LiCuMgCrO4 [P2/m] / r2SCAN+U / magnetic moment 0.00 μB per atom
In<sub>5</sub>Cu<sub>2</sub>Ni<sub>2</sub>Co<sub>6</sub>Ti<sub>5</sub> [No. 119] / PBEsol (remark: the magnetic order is undecided) / magnetic moment 0.08 μB per atom
MgCu<sub>2</sub>Y<sub>2</sub>S<sub>5</sub> [No. 15] / r2SCAN+rVV10 / magnetic moment 0.00 μB per atom
Re<sub>2</sub>Si [No. 62] / r²SCAN / magnetic moment 0.00 μB per atom
Li2Al2CrO5 [C2/m] / r2SCAN+U / magnetic moment 0.00 μB per atom
Ca<sub>3</sub>Sb<sub>2</sub>As<sub>4</sub> [No. 12] / r2SCAN+rVV10 / magnetic moment 0.00 μB per atom
W<sub>2</sub>Fe<sub>2</sub>O<sub>9</sub> [No. 167] / r2SCAN+U / magnetic moment 0.00 μB per atom
Co<sub>2</sub>Th [No. 141] / r²SCAN (remark: the magnetic order is undecided) / magnetic moment 0.00 μB per atom
PtNiCuO<sub>4</sub> [No. 74] / r2SCAN+U / magnetic moment 0.14 μB per atom
TiGeMoO<sub>6</sub> [No. 33] / r2SCAN+U / magnetic moment 0.00 μB per atom
Ru<sub>2</sub>ZrO<sub>6</sub> [No. 193] / r²SCAN / magnetic moment 0.00 μB per atom
NdPd3H4 [Cmm2] / r2SCAN+rVV10 (remark: 4f moments left out) / magnetic moment 0.00 μB per atom
ZnCuSmAs<sub>2</sub> [No. 156] / r2SCAN+U (remark: 4f moments left out) / magnetic moment 0.00 μB per atom
In<sub>4</sub>YLa [No. 38] / r²SCAN / magnetic moment 0.00 μB per atom
V<sub>7</sub>Ti<sub>4</sub>MgO<sub>16</sub> [No. 166] / r2SCAN+U (remark: the magnetic order is undecided) / magnetic moment 0.00 μB per atom
Si<sub>3</sub>B<sub>4</sub> [No. 2] / r²SCAN / magnetic moment 0.00 μB per atom